DFT results

| formula | case | method | remark | result |
|---|---|---|---|---|
| amorphous InGaZnO_x (In/Ga/Zn molar ratio 1/3/2) | Zn atom (bonded to 4 O; 3.99 Å from the defect) at an O vacancy with one H 2.6 Å away (charge -1; as H on metal; the missing O was bonded to 1 Ga and 3 Zn; the metals nearest to the vacant site are Ga at 1.5 Å, Zn at 1.7 Å, Zn at 1.8 Å, Zn at 3.0 Å and Ga at 3.3 Å) | HSE06 on r²SCAN geometries | such values missed their lab check; a learned potential made the glass; metals trap two of the electrons, and in HSE06 such forms are almost never as stable as charge +1 | C_Q(⁶⁷Zn) 24.3 MHz |
| O transfer to the surface (WOF4* → WF4* + O*) on the Si-terminated (112) slab of tetragonal WSi2 with a preadsorbed H layer of 7.2 atoms nm⁻² | supercell area of 1.24 nm² | r²SCAN+rVV10//rev-vdW-DF2 | the same calculation in rev-vdW-DF2 missed its lab check on clean surfaces' barriers; DFT didn't follow the whole path; it binds differently on the clean surface; the clean surface's value is doubtful | ΔEa,app (covered − clean), with gas-phase reference states -0.24 eV |